## Ce3ZrO8 (C2/m), at 5 GPa
SevenNet-l3i5 (machine-learned potential) results
volume: 12.7 Å³/atom

## tetragonal K₆O₂BrI (P4/mmm, No. 123)
SevenNet-0 (machine-learned potential) results
lowest optical phonon at the zone centre (negative if imaginary): 38.54 cm⁻¹

## monoclinic Ta₂WC₃ (C2/m, No. 12), -1% biaxial strain in the (001) plane
GGA-PBEsol results
lattice constant a: 13.44 Å
lattice constant b: 3.089 Å
lattice constant c: 6.262 Å
density: 15.24 g/cm³
mean distance to the nearest neighbour: 2.178 Å
shortest distance from C to its first shell of neighbours: 2.173 Å

## orthorhombic W₃GeSi₅ (Fmm2, No. 42), at 2.5 GPa
GGA-PBE results
remark: doubtful
density of states within about 0.2 eV of the Fermi level: 0.101 states/eV per atom